Formula  Space group  Functional  Cell volume per atom [Å³ per atom]
La$_{12}$ScIn$_3$ intermetallic  P4/mmm  DFT (r2SCAN)  33